First-principles data

Formula	System	Theory	Remark	Open-circuit longitudinal sound velocity along the c axis [km s⁻¹]
wurtzite BeO alloyed with Mg at 8.33% of the cation sites	stress-free, one quasi-random Be44Mg4O48 cell	DFT (PBEsol)	not checked against measurements	11.54
wurtzite ZnO alloyed with Sr at 33.3% of the cation sites	stress-free, one quasi-random Zn32Sr16O48 cell	r²SCAN+rVV10	not checked against measurements; linear only in small strains	4.82